{"compound": "AcCsSe2", "space_group": "R-3m, rhombohedral", "method": "r2SCAN+rVV10", "effective mass of electrons [m_0]": 0.52}
{"compound": "AgUBr6", "space_group": "C2", "method": "r2SCAN+rVV10", "effective mass of electrons [m_0]": 14.00}